DFT results

HSE06 run on (110)-oriented Sr2InSn surface [Fm-3m], film thickness 5.6 Å (remark: doubtful: it includes the strain energy of another functional's geometry) finished: surface energy γ = 0.50 J m-2
HSE06 run on (110)-oriented AuSnSb2 surface [I-42d], film thickness 9.0 Å finished: E_vac − E_CBM = 4.51 eV
LDA run on Zr3CoGe2 [Pnma] finished: density of states within about 0.4 eV of the Fermi energy = 0.743 states/eV per atom
HSE06 run on WTi3O8 [Immm] finished: density of states within about 0.4 eV of the Fermi energy = 0.154 states/eV per atom, spin polarization P close to the Fermi level = 94.13 %, maximum site-projected spin moment = 0.700 μB